DFT results

Q: What does DFT-PBE give for Hf2TiCN2 (P-3m1)?
A: The N(E) within ~0.2 eV of EF is 0.346 states/eV per atom.